First-principles data

With DFT-r2SCAN, we obtain for the fluorine–hydrogen complex (Fᵢ–Hᵢ) in alpha-quartz silica (charge state 0) a Bader charge of O (one atom 3.3 Å from the defect's centre) of -1.61 e, a Bader charge of O (one atom 3.4 Å from the defect's centre) of -1.62 e, a Bader charge of Si (one atom 3.5 Å from the defect's centre) of 3.23 e, a Bader charge of O (one atom 3.5 Å from the defect's centre) of -1.61 e, a Bader charge of O (one atom 3.8 Å from the defect's centre) of -1.62 e and a Bader charge of Si (one atom 4.0 Å from the defect's centre) of 3.23 e.